First-principles data

PBEsol run on (101) surface of α-cristobalite SiO2 with 4.9 Q³ silanols/nm², band of the O-H stretch of hydrogen-bonded OH bonded to Si (2 modes per cell) at the reacting site before the step Hf-O-H* + ZrCl4 → Hf-O-ZrCl3* + HCl (earlier: HfCl4 binds at O-H and loses Cl as HCl, then H2O replaces the grafted group's Cl with OH, releasing HCl (three times)), 1.6 nm² cell (remark: not checked against measurements; rough, from few k-points) finished: infrared intensity per cell, sum of the two in-plane polarizations = 3500 km/mol
rev-vdW-DF2 run on (NH2 + H)/Si(100)-(2×1) with one pair on every dimer and all pairs oriented alike along the row, band of the symmetric N-H stretch of NH2 bonded to Hf and Si (one mode per cell) at the reacting site after the step N-H* + HfCl4 → N-HfCl3* + HCl, 1.2 nm² cell (remark: not checked against measurements; the product may have lower forms) finished: IR band intensity per simulation cell (electric field along the surface normal) = 4.0 km/mol
rev-vdW-DF2 run on β-Si3N4(0001) with 6.0 NH2 and 6.0 NH per nm², band of the C-C stretch of CH bonded to two C and Hf (the higher in wavenumber of 2 such; 2 modes per cell) at the reacting site after the step N-H* + HfCp(NMe2)3 → N-Hf(C5H5)(NMe2)2* + HNMe2, 1.5 nm² cell (remark: not checked against measurements; the product may have lower forms) finished: IR band intensity per simulation cell (electric field along the surface normal) = 0.0 km/mol